{"formula": "AlPS₄", "sg": "I222", "case": "+0.8% (001) biaxial strain", "xc": "rev-vdW-DF2", "remark": "without LO-TO splitting", "highest phonon wavenumber at q = 0 (without LO–TO splitting) [cm^-1]": 560}
{"formula": "SmO", "sg": "Fm3̄m", "xc": "GGA-PBE", "remark": "without LO-TO splitting", "highest phonon wavenumber at q = 0 (without LO–TO splitting) [cm^-1]": 268}